| formula | method | remark | reaction enthalpy at 298 K [kJ/mol] |
|---|---|---|---|
| the gas-phase protolysis Mo(CH2CHCH2)4 + N2H4 → Mo(CH2CHCH2)3(NH2NH) + CH3CHCH2 | PW6B95-D3(BJ)//ωB97X-D3(BJ) | the same calculation in ωB97M-V missed its lab check on transition metals' reaction enthalpies | -43.0 |
| homogeneous gas reaction in which Rh(CH₂CHCH₂)(CO) oxidatively adds SiHCl₃ to afford RhH(CH₂CHCH₂)(SiCl₃)(CO) | CCSD(T)//ωB97X-D3(BJ) | the same calculation in ωB97M-V missed its lab check on transition metals' reaction enthalpies; the bond is only partly broken in the product | -160.5 |
| abstraction reaction WCl₆ + GeH₃ → WCl₅ + GeH₃Cl in the gas phase | PW6B95-D3(BJ)//ωB97X-D3(BJ) | the same calculation in ωB97M-V missed its lab check on transition metals' reaction enthalpies; strong spin-orbit coupling is left out | -188.4 |
| gas-phase ligand exchange between GeCl(CH₃)₃ and Al(CH₃)₃ to form Ge(CH₃)₄ and Al(CH₃)₂Cl | r2SCAN-D4//ωB97X-D3(BJ) | not checked against measurements | -65.6 |